gaseous Y(OH)(OEt)2, name: diethoxo(hydroxo)yttrium | CCSD(T)//ωB97X-D3(BJ) (remark: not checked against measurements) | vertical ionization energy 9.55 eV | adiabatic ionization energy 8.78 eV | vertical electron affinity 0.22 eV | adiabatic electron affinity 0.47 eV | anion vertical detachment energy 0.68 eV
the gas-phase ligand exchange MoCl4 + GeH4 → MoHCl3 + GeH3Cl | PW6B95-D3(BJ)//ωB97X-D3(BJ) (remark: not checked against measurements) | activation enthalpy at 298 K (from separated reactants, triplet path) 98.5 kJ/mol
diamond (carbon), vacancy-Sn pair (VC–SnC), overall spin moment 2 μB when the defect charge is 0, 1 μB when it is -1 | r²SCAN (remark: such values missed their lab check) | relaxation energy (charge 0, from the geometry of charge -1) 0.02 eV | Huang Rhys factor (charge 0, from the geometry of charge -1) 0.19 | effective phonon energy (charge 0, along the 0/-1 configuration coordinate) 116 meV | effective phonon energy (charge -1, along the 0/-1 configuration coordinate) 115 meV | emission width at 0 K (hole capture at charge -1) 0.12 eV
bixbyite yttria, Fe on the Y site (FeY), Y site in a shell of 6 O, mean radius 2.28 Å, charge states 0 and -1 with net moments of 5 μB and 4 μB respectively | HSE06 + one-dimensional multiphonon theory (remark: the host also self-traps holes; other routes probably dominate; depends on where the coupling is taken; such values missed their lab check badly, and real capture can be far faster) | direct multiphonon capture cross-section at 300 K (hole capture at charge -1) 2.2e-22 cm² | direct multiphonon capture cross-section at 150 K (hole capture at charge -1) 2.8e-23 cm² | direct multiphonon capture cross-section at 450 K (hole capture at charge -1) 3.3e-21 cm² | direct multiphonon capture coefficient at 300 K (hole capture at charge -1) 1.5e-15 cm³/s | activation energy of the capture cross-section near 300 K (hole capture at charge -1) 0.14 eV
Hf in place of one Si atom in the top plane of the Co/Si-terminated CoSi2(110) surface | rev-vdW-DF2 (remark: this method missed its lab check on pure metals) | substitution energy (Hf taken from solid Hf, Si returned to solid Si) -0.04 eV | segregation energy (from the like site 3.8 Å deep, negative if this site is favored) -0.33 eV
zinc-blende SiGe in F-43m, no. 216, Zn on the Si site (ZnSi), an ordered alloy, charge 0, spin 1, about C3v symmetry, nucleus: Zn with 4 Ge at 2.37 to 2.46 Å, part of the defect, 2.46 Å from the atom with the most spin | DD-PBE0 on HSE06 geometries (remark: probably depends on the cell's size) | net spin on the atom (in its Voronoi cell) 0.132 electrons
β-Si₃N₄(0001) with NH₂ and NH coverages of 6.0 and 6.0 nm⁻², band of the symmetric N-H stretch of weakly hydrogen-bonded NH2 bonded to Si (5 modes per cell) at the reacting site after the step N-H* + MoF6 → N-MoF5* + HF, cell area 1.5 nm² | GGA-PBEsol (remark: not checked against measurements; other bonds also changed, which the equation doesn't show; the product may have lower forms) | infrared intensity (per cell, field normal to the surface) 24 km/mol
rock salt Al0.67Sc0.33N with Mg on 2.08% of the cation sites and Si on 2.08% of the cation sites, stress-free, one quasi-random Al30Sc16SiMgN48 cell | HSE06 on r2SCAN+rVV10 geometries (remark: the same calculation in r2SCAN+rVV10 missed its lab check) | energy relative to the wurtzite phase 115.6 meV per formula unit